Simulation summary

bare Co(0001), surface Co atom (bonded to 9 Co, and to Br of the adsorbate; level with the adsorbate-free surface's top heavy atom; one of 8 alike) beside reacted SiBr4 (split into BrSi (on Co) and 3 × Br (on Co)), coverage 1.19 per nm² / PBEsol ΔSCF on r2SCAN+rVV10 geometries (remark: its lab check passed, but had no case like this; its calibration, in a metal, may not carry over; other products may be lower; about the mean of a spin-split line) / binding energy of the Co 2p3/2 photoemission line (zero at the Fermi level, calibrated using one measured line): 778.16 eV
uncovered (111) face of CoSi₂ with a terminal silicon–cobalt–silicon trilayer, surface Co atom (bonded to 7 Si, and to In of the adsorbate; 0.6 Å below the adsorbate-free surface's top heavy atom) beside intact adsorbed InMe3, θ = 0.91 nm⁻² / RPBE ΔSCF on r2SCAN+rVV10 geometries (remark: its lab check passed, but had no case like this; its calibration, in a metal, may not carry over; at best metastable, as a reacted form is lower) / binding energy of the Co 2p3/2 photoemission line (zero at the Fermi level, calibrated using one measured line): 778.36 eV